{"formula": "the reaction Al(Me-amd)(CH3)2* → Al(Me-amd)(CH3)* + CH3* on Ru(0001)", "case": "Me-amd: N,N'-dimethylacetamidinate", "xc": "harmonic transition-state theory on RPBE//rev-vdW-DF2", "log10 of the backward rate constant in s⁻¹ (300 °C, per site at unit coverages)": 6.4, "log10 of the reaction probability per collision from the gas (300 °C)": -9.7}
{"formula": "the reaction Al(CH3)2Cl* → Al(CH3)2* + Cl* on Mo(321)", "xc": "harmonic transition-state theory on optB88-vdW//rev-vdW-DF2", "remark": "the same calculation in rev-vdW-DF2 missed its lab check on barriers; it probably has a faster way to split; no saddle, as the path falls straight to the products", "log10 of the backward rate constant in s⁻¹ (300 °C, per site at unit coverages)": 6.0, "log10 of the reaction probability per collision from the gas (300 °C)": 0.0}
{"formula": "reaction Si2H6* → 2 SiH3* on Mo/Si-terminated tetragonal MoSi2(110)", "xc": "harmonic transition-state theory on optB88-vdW//rev-vdW-DF2", "remark": "the same calculation in rev-vdW-DF2 missed its lab check on barriers; it probably has a faster way to split", "log10 of the backward rate constant in s⁻¹ (300 °C, per site at unit coverages)": 8.7, "log10 of the reaction probability per collision from the gas (300 °C)": 0.0}